| Compound | Symmetry | Functional | Quadrupole coupling size (Pd) [MHz] | Highest NQR line (Pd) [MHz] |
|---|---|---|---|---|
| Bi2PdSr | #63 | r2SCAN+rVV10 | 37.6 | 10.2 |